Calculated properties

C4Cl4S3 [P-1], at 4.5 GPa
functional: r2SCAN+D3(BJ)
longest Cl bond length in the first coordination shell: 2.063 angstrom
volume change: -18.05 %